a-InGaZnO (In:Ga:Zn = 5:1:3), In atom (bonded to 5 O; to 6 O without the defect; 2.47 Å from the defect) at an O vacancy (charge +2; the missing O was bonded to 3 In and 1 Zn; nearest metals Zn at 2.1 Å, In at 2.5 Å, In at 2.6 Å, In at 2.8 Å and Zn at 3.1 Å) by DFT (r2SCAN) (remark: not checked against measurements; a learned potential made the glass; includes a lasting rearrangement of the glass; without the cell's charged background, about 0.2 eV higher per unit of positive charge; with the core hole its sign may differ) => initial-state ΔBE(In 1s) vs. the In mean in the defect-free film 0.32 eV, In 1s BE shift (initial state only, same atom, defective minus pristine) 0.21 eV
a-InGaZnO (In:Ga:Zn = 3:1:1), In atom (bonded to 5 O; 3.35 Å from the defect) at an O vacancy (charge 0; the missing O was bonded to 2 In and 1 Ga; nearest metals In at 1.4 Å, Ga at 1.8 Å, In at 2.9 Å, In at 3.3 Å and Zn at 3.5 Å) by DFT (r2SCAN) (remark: not checked against measurements; a learned potential made the glass; includes a lasting rearrangement of the glass; with the core hole its sign may differ) => initial-state ΔBE(In 1s) vs. the In mean in the defect-free film 0.71 eV, In 1s BE shift (initial state only, same atom, defective minus pristine) 0.40 eV
a-In-Zn-O (cation ratio In:Zn = 1:2), In atom (bonded to 5 O; 3.76 Å from the defect) at interstitial H (charge -1; as a hydroxyl; nearest metals Zn at 2.5 Å, In at 2.8 Å, Zn at 2.9 Å, Zn at 3.1 Å and In at 3.1 Å) by DFT (r2SCAN) (remark: not checked against measurements; a learned potential made the glass; it may ionize in a larger cell; metals trap two of the electrons, and in HSE06 such forms are almost never as stable as charge +1; without the cell's charged background, about 0.2 eV higher per unit of positive charge; with the core hole its sign may differ) => initial-state ΔBE(In 1s) vs. the In mean in the defect-free film 0.35 eV, In 1s BE shift (initial state only, same atom, defective minus pristine) 0.09 eV
a-In-Ga-O (cation ratio In:Ga = 3:1), In atom (bonded to 6 O; 3.49 Å from the defect) at interstitial H (charge +1; as a hydroxyl; nearest metals In at 2.5 Å, In at 2.7 Å, In at 2.9 Å, In at 3.2 Å and In at 3.3 Å) by DFT (r2SCAN) (remark: not checked against measurements; a learned potential made the glass; without the cell's charged background, about 0.2 eV higher per unit of positive charge; with the core hole its sign may differ) => initial-state ΔBE(In 1s) vs. the In mean in the defect-free film 0.01 eV, In 1s BE shift (initial state only, same atom, defective minus pristine) -0.04 eV